First-principles data

Compound; Symmetry; Case; Method; Remark; Result
GaSnSe; C2/m; -; rVV10; -; volume 29.7 Å³ per atom
scheelite-type LuVO4; I41/a; -0.5% (110) biaxial strain; PET-MAD-S 1.6 (machine-learned potential); -; "total energy per atom referenced to zero strain 0.388 meV per atom; average of the two in-plane principal stresses (tension taken as positive) -1.122 GPa"
YPt6B2; P6/mmm; -; HSE06; -; calculated bandgap energy 0.00 eV
Na2SeI4; I4/mmm; -; r2SCAN; without LO-TO splitting; ω_max(Γ) 150 cm-1
HfTiMo2Si4; Pm; -; TM; doubtful: it includes the strain energy of another functional's geometry; ΔHf -0.65 eV/atom
RbCdBiI6; P312; under 6 GPa; r2SCAN; -; volume 37.1 Å³ per atom
FeVF6; Fm-3m; in the unit cell of FeNbF6; r2SCAN; -; highest spin moment of any atom 4.197 Bohr magnetons
ZrVW2; P4/mmm; on the lattice of NbVW2; r2SCAN; -; electrical resistivity at 300 K 18.9 μΩ-cm